First-principles data

Compound, Space group, System, Method, "Defect's donor level by DD-RSH-CAM, below the conduction-band bottom [eV]", "Defect's acceptor level by DD-RSH-CAM, above the valence-band top [eV]", "Defect's deepest level by DD-RSH-CAM, from the nearer band edge [eV]"
hexagonal dilithium peroxide, "P6₃/mmc, no. 194", hydrogen interstitial, the study of a defect in DD-RSH-CAM (on r2SCAN's structures), 5.50, 3.17, 3.17
Sr₂P₂Se₆, "P2₁/c, no. 14", hydrogen interstitial, the study of a defect in DD-RSH-CAM (on r2SCAN+rVV10's structures), 1.67, 1.99, 1.67